{"formula": "hexagonal CrH", "sg": "#194", "xc": "BEEF-vdW", "atomic volume [Å³ per atom]": 7}
{"formula": "Ni3Si", "sg": "Pm-3m", "xc": "vdW-DF3-opt2", "stiffness matrix element C33 [GPa]": 324, "stiffness matrix element C44 [GPa]": 134, "stiffness matrix element C66 [GPa]": 134}
{"formula": "KEuGeS₄", "sg": "#4", "xc": "PBE", "μ_spin(Eu) [μB]": 6.37}
{"formula": "Tl₃AsSe₃", "sg": "#160", "case": "based on the r²SCAN-rVV10 crystal structure", "experiment": "band gap = 1.3 eV", "xc": "QSGW", "theoretical Eg^dir [eV]": 1.60}